gallium nitride, nearest-neighbor B_Ga–Mg_Ga pair, charge 0, C1 symmetry, local vibrational mode: the highest of 9, mainly a stretch of N-B by r2SCAN => fraction of the mode's kinetic energy localized on the defect's B atom 0.64, fractional contribution to the kinetic energy of the mode from one nitrogen atom located 1.49 Å from the defect boron 0.29, fractional contribution to the kinetic energy of the mode from one nitrogen atom located 1.53 Å from the defect boron 0.02, vibration angle of the defect's B atom with respect to the c-axis 69 °